| crystal | space group | case | theory | remark | result |
|---|---|---|---|---|---|
| gas-phase dissociative ionization e⁻ + InH2(SMe) → InH2⁺ + SMe + 2 e⁻ | - | - | CCSD(T)//ωB97X-D3(BJ) | not checked against measurements | minimum energy thermochemically required for the reaction at 0 K 9.81 eV |
| unsupported (111) nanosheet comprising 4 cationic layers of orthorhombic Pca21-ZrO$_2$ | - | polar along c, F⁻ addition (positive face) paired with O-to-F exchange (negative face), 1 of each per cell, in-plane area 46 Å² | one-shot HSE06 on r2SCAN+rVV10 orbitals and geometries | this method missed its lab check; the k-mesh can miss a band edge | ionization energy (IE) from the bulk VBM at the face with positive polarization charge 8.29 eV; ionisation energy from the bulk band edge (polarisation's negative face) 7.99 eV |
| amorphous In-Zn oxide (In:Zn = 1:1) | - | O atom (bonded to 2 In and 2 Zn; 3.37 Å from the defect) at interstitial H (charge -1; as a hydroxyl; nearest metals Zn at 2.4 Å, Zn at 2.4 Å, Zn at 2.5 Å, In at 2.7 Å and In at 3.0 Å) | r²SCAN | not checked against measurements; a learned potential made the glass; it may ionize in a larger cell; metals trap two of the electrons, and in HSE06 such forms are almost never as stable as charge +1; without the cell's charged background, about 0.2 eV higher per unit of positive charge; with the core hole its sign may differ | initial-state O 1s core-level binding energy shift relative to the O average in the defect-free film -0.24 eV; change in the atom's initial-state O 1s binding energy on introducing the defect -0.11 eV |
| surface reaction Al(CH$_3$)$_3$F(ads) + MoF$_5$(ads) → Al(CH$_3$)$_2$F(ads) + Mo(CH$_3$)F$_5$(ads) on Mo(110) | - | - | RPBE//rev-vdW-DF2 | the barrier may be far too high, as the path may not begin at the reactant's lowest pose; only an estimate, as no saddle converged; a reactant or product has no intact minimum | transition-state energy relative to the separately adsorbed reactants 2.40 eV |
| low-density amorphous InGaZnO$_4$ (mass density 5.24 g/cm³) containing an H_i defect | - | - | HSE06 | a learned potential made the glass; not checked against measurements; the RPA puts such levels lower in energy | standard deviation across defect sites of the +1/-1 thermodynamic transition level (non-hydride configurations excluded at charge -1) 0.19 eV |
| amorphous multicomponent oxide with In, Ga and Zn cations in a mole ratio of 2:2:1 | - | In atom (bonded to 6 O; to 5 O without the defect; 2.92 Å from the defect) at interstitial H (charge -1; as a hydroxyl; nearest metals Ga at 2.7 Å, Zn at 2.7 Å, In at 2.9 Å, In at 2.9 Å and In at 3.1 Å) | LAK on r2SCAN geometries | such values missed their lab check, which had only other elements; a learned potential made the glass; metals trap two of the electrons, and in HSE06 such forms are almost never as stable as charge +1 | indium-115 quadrupolar coupling C_Q -231 MHz |
| gaseous InCl2(NEt2) | - | - | PBE0-D3(BJ) | - | d$_{min}$(In-Cl), central atom to ligand 2.310 Å; upper end of the range of central In to ligand Cl distances 2.324 Å; In-N bond length (central atom to ligand) 1.996 Å; IAO partial charge of the central In atom 0.99 e; net Bader charge on the In center 1.60 e |
| isolated K⁰–Cr⁰ atom pair | - | head-on approach along the lowest potential curve found, at the stated c.m. energy | scalar-relativistic MP2 | not checked against measurements; less sure, as one determinant describes the pair poorly | distance of closest approach at 1 eV 2.231 Å; distance of closest approach at 3 eV 1.901 Å |
| reaction Ru(MeCp)2(g) + 5 chd(g) → Ru(s) + 5 C6H6(g) + 6 C2H4(g) | - | chd: 1,3-cyclohexadiene | optB88-vdW//rev-vdW-DF2 | this method missed its lab check, putting depositions too far uphill | electronic energy change of the reaction, ΔE -0.11 eV; free energy change of the reaction at 200 °C, 1 bar of each gas -4.18 eV; free energy change of the reaction at 300 °C, 1 bar of each gas -4.95 eV; free energy change of the reaction at 400 °C, 1 bar of each gas -5.71 eV |
| gas-phase dissociation ZnEtF⁻ → ZnEt + F⁻ | - | - | ωB97M-V//ωB97X-D3(BJ) | not checked against measurements; the ion is at best metastable; a dipole-bound anion wouldn't show in this basis | fragmentation energy at 0 K 2.12 eV |
| the reaction SiHCl3* → SiCl3* + H* on Si-terminated CoSi2(111) | - | - | rev-vdW-DF2 | - | r(Si···H) of the scissile bond in the transition structure 1.65 Å; abs(ν$_{imag}$) at the TS, rigid slab 365 1/cm; net charge on the adsorbate at the saddle point (Bader partitioning) -0.19 e; zero-point energy correction to the forward activation energy -0.09 eV |
| otherwise hydrogen-covered silicon (001)-(2×1) surface | - | reaction SnH3* → SnH* + H2(g) (elimination from an adsorbed fragment; the group's H leaves with one of its own H atoms) at the two atoms of one dimer (Ge-SnH3 and Ge-H), 2.36 nm² surface cell | transition-state theory on RPBE//r2SCAN+rVV10 | not checked against measurements; a higher saddle may lie on the way; the surface rearranged as it relaxed | log10[k(400 °C)/s⁻¹] 3.4; log10[k(600 °C)/s⁻¹] 5.5; log10[k(800 °C)/s⁻¹] 6.9; log10[k(1000 °C)/s⁻¹] 7.8 |
| hydroxylated monoclinic HfO2(-111), with 2.3 terminal OH and 2.3 bridging OH per nm² | - | gain peak (mostly the C-F stretch of CF bonded to C and two F) in the infrared difference spectrum (after less before, reacting groups only, field normal to the surface, 20 cm-1 line width) of the step OH* + CF3COOH → O2CCF3* + H2O, 1.3 nm² cell | r2SCAN+rVV10 | not checked against measurements; the product may have lower forms | height-matched single-line IR intensity gained per simulation cell 130 km/mol |
| [CeF4(H2O)2]⁻(aq) | - | distorted octahedral, S = 1/2 | ωB97M-V/SMD//B3LYP-D4 with no outer waters | - | minimum cerium–fluorine Wiberg bond index 0.55; maximum Ce–F bond order (Wiberg) 0.66; WBI_min(Ce–OH2) 0.17; max. WBI(Ce–OH2) 0.19 |
| amorphous In-Ga-Zn oxide (In:Ga:Zn = 1:3:2) | - | O atom (bonded to 3 In and 1 Zn; 3.48 Å from the defect) at interstitial H (charge +1; as a hydroxyl; nearest metals Zn at 2.4 Å, Zn at 2.5 Å, In at 2.6 Å, Zn at 2.7 Å and Zn at 3.0 Å) | r²SCAN | such values missed their lab check; a learned potential made the glass; the sign means little, as η is near 1 | ¹⁷O QCC (C_Q) 2.32 MHz; electric field gradient asymmetry parameter 0.91 |
| clean tungsten (110) surface | - | MoCl5 adsorbed on a full inhibitor layer of C6H6 (bound by C6H6 → C6H5* + ½ H2; 2.7 per nm²), less one molecule per cell,, 1.48 nm² supercell, gas pressure 10 Pa | transition-state theory on r2SCAN+rVV10 | not checked against measurements; with estimated vibrations | log10 of the equilibrium fractional coverage by the intact molecule at 400 °C, ignoring reactions 0.0 |
| [NbOCl$_2$(OH)$_2$(H$_2$O)]⁻ in aqueous solution | - | singlet with a distorted octahedral ligand arrangement | ωB97M-V/SMD//B3LYP-D4 with no outer waters | - | minimum niobium–chlorine Wiberg bond index 0.56; maximum Nb–Cl bond order (Wiberg) 0.57; Nb–oxo Wiberg bond index 1.83; WBO(Nb–OH) 0.83; Nb–O(H2O) WBI 0.15 |
| SiO$_2$ (amorphous, dried, strained and exposed Si, free OH: 1.4/nm²) | - | C atom (bonded to 3 H and N; one of 3 alike) of intact adsorbed NMe3, adsorbate coverage of 0.69 per nm² | PBEsol ΔSCF on r2SCAN+rVV10 geometries | its lab check passed, but had no case like this; one small patch, and a learned potential made the glass; the surface is metastable, as it has a lower form | C 1s BE (vs. E$_{vac}$ of the adsorbate-free surface, one-point calibration to experiment) 292.30 eV |
| bare Si(100) p(2×2) surface with tilted dimers | - | surface Si atom (bonded to 3 Si, and to Cl of the adsorbate; 0.3 Å below the adsorbate-free surface's top heavy atom) beside the adsorbed product of the step HfCl4 → HfCl3* + Cl*, adsorbate coverage of 0.85 per nm² | r2SCAN ΔSCF on r2SCAN+rVV10 geometries | its lab check passed, but had no case like this; the product may have lower forms | Si 2p3/2 BE (vs. E$_{vac}$ of the adsorbate-free surface, one-point calibration to experiment) 105.22 eV; Si 2p3/2 CLS relative to the substrate component 0.97 eV; initial-state component of the Si 2p3/2 binding energy shift with respect to the substrate line 0.81 eV; final-state relaxation term in BE(Si 2p3/2) − BE(substrate Si 2p3/2) 0.16 eV |
| amorphous Al$_2$O$_3$ with 7.2 OH groups/nm² | - | N atom (in C12H31N4W; bonded to H, 2 C and W; donating an H bond to O) of reacted W(NtBu)2(NMe2)2 (turned into C12H31N4W (with H from the slab, on O)), adsorbate coverage of 0.45 per nm² | r2SCAN on r2SCAN+rVV10 geometries | one small patch, and a learned potential made the glass; the surface is metastable, as it has a lower form; other products may be lower | Bader atomic charge q(N) in the electronic ground state -1.22 e; q$_{Bader}$(N) with the core hole (hole charge included) -1.23 e; screening electrons gained by the adsorbate with the core hole (Bader count, which overstates charge transfer) 0.11 |
| NO adsorbed on Si-terminated C54-TiSi2(111) | - | - | rev-vdW-DF2 | - | nearest-neighbour N_ads–Si_surf distance 1.78 Å; nearest-neighbour N_ads–Ti_surf distance 2.08 Å; nearest-neighbour O_ads–Si_surf distance 1.80 Å; nearest-neighbour O_ads–Ti_surf distance 2.12 Å; d(N–O) in the adsorbate 1.48 Å |
| pristine AlN(10$\bar{1}$0) | - | surface Al atom (bonded to 3 N, and to N of the adsorbate; level with the adsorbate-free surface's top heavy atom; one of 2 alike) beside reacted SiH(NMe2)3 (split into C4H13N2Si (on Al and N) and C2H6N (on Al)), adsorbate coverage of 1.08 per nm² | r2SCAN ΔSCF on r2SCAN+rVV10 geometries | its lab check passed, but had no case like this; its calibration, in a metal, may not carry over; other products may be lower | Al 2p3/2 BE (vs. E$_{vac}$ of the adsorbate-free surface, one-point calibration to experiment) 77.65 eV |
| gaseous InH3(OMe2)⁺ | - | doublet, rearranged, cation of: (dimethyl ether)trihydridoindium | ωB97X-D3(BJ) | DFT may falsely share the charge between the ion's pieces | Hirshfeld charge on In 0.46 e; Hirshfeld spin population ρ$_{spin}$(In) 0.54 |
| Cu | Fm$\bar{3}$m, No. 225 | Zr_Cu-C_i pair, supercell of 108 sites, pair distance 2.42 Å, 3 shared host neighbours, C with 6 neighbouring Cu | PBEsol on rescaled r2SCAN geometries | not checked against measurements | E$_{bind}$ (> 0 attractive, < 0 repulsive) 0.444 eV |
| RuAl | Pm$\bar{3}$m, No. 221 | gallium replacing ruthenium at the fault corresponding to the peak of the [001](110) GSFE curve | RPBE on r2SCAN geometries | not checked against measurements; the straight path's top, though a path that relaxes sideways is lower | ΔE$_{seg}$ (site adjacent to the fault plane, nearest position, negative = segregation favored) 0.109 eV; ΔE$_{seg}$ (most favorable site near the fault, negative = segregation favored) 0.003 eV |
| strontium-doped Zn$_{0.67}$Mg$_{0.33}$O, hexagonal BN-like polymorph with planarity enforced, 8.33% cation-site doping | - | zero stress, one Zn$_{28}$Mg$_{16}$Sr$_4$O$_{48}$ special quasirandom structure (SQS) | HSE06 on r2SCAN+rVV10 geometries | this method missed its lab check | computed E$_g$ (counting any defect levels) 3.2 eV |
| gaseous AlF3(PMe3) | - | name: trifluoro(trimethylphosphine)aluminium | binary-encounter-Bethe (BEB) theory on Hartree-Fock orbitals with an ωB97M-V threshold | not checked against measurements | peak total electron-impact ionisation cross-section 15.4 Å²; electron energy at the peak of the ionisation cross section 89 eV |
| gas-phase reaction WCl5(NH2Me) → WCl5 + MeNH2 | - | - | a collision-limit estimate on ωB97M-V//PBE0-D3(BJ) | not checked against measurements; spin-orbit coupling is treated only roughly | upper-bound log10 k(p→∞) at 200 °C, with k in s⁻¹ 3.8; upper-bound log10 k(p→∞) at 300 °C, with k in s⁻¹ 6.3; upper-bound log10 k(p→∞) at 400 °C, with k in s⁻¹ 8.0 |
| gaseous AlCl3(PH3) | - | - | PBE0-D3(BJ) | - | dipole moment 5.55 D; E$_{HOMO}$ -8.66 eV; computed E$_{gap}$ (HOMO-LUMO) 7.74 eV; zero-point vibrational energy 83.9 kJ mol⁻¹; molar entropy under standard conditions of pressure, 298 K 387 J/(mol K); calculated harmonic wavenumber of the strongest IR absorption band 573 1/cm |
| HF adsorbed on Ge(100)-(2×1) with one OH and one H per dimer, all OH on the same side of the row | - | undissociated, 0.78 molecules/nm² | r2SCAN+rVV10 | - | deformation energy of the substrate 0.09 eV; adsorbate preparation energy 0.09 eV; interaction term of the adsorption energy, with adsorbate and surface in their deformed geometries -0.99 eV; nonlocal dispersion contribution to the adsorption energy -0.08 eV; change in zero-point energy upon adsorption 0.07 eV; highest harmonic wavenumber of the adsorbate 2867 1/cm |
| β-Si3N4(0001) with 6.0 NH2 and 6.0 NH per nm² | - | surface N atom (bonded to 2 H and Si, and to Hf of the adsorbate; 0.1 Å above the adsorbate-free surface's top heavy atom) beside the adsorbed product of the step N-Hf(NH2)(NMe2)2* + NH3 → N-Hf(NH2)2(NMe2)* + HNMe2 (earlier: Hf(NMe2)4 binds at N-H and loses NMe2 as HNMe2, then NH3 replaces the grafted group's NMe2 with NH2, releasing HNMe2), coverage 0.67 per nm² | PBEsol ΔSCF on r2SCAN+rVV10 geometries | its lab check passed, but had no case like this; the product may have lower forms | N 1s BE (vs. E$_{vac}$ of the adsorbate-free surface, one-point calibration to experiment) 402.60 eV; N 1s CLS relative to the substrate component 2.05 eV |
| antiparallel bilayer SnS$_2$ with AbC AcB stacking | - | biaxial strain ε = +4%, site order: bottom to top, uppercase = anion | r2SCAN+rVV10 | not checked against measurements | computed E$_g$ 1.6 eV |